Simulation summary

MnTa2O6 (C2/m), on the lattice of MnV2O6 | r2SCAN50 | highest spin magnetic moment among all atomic sites 4.640 μB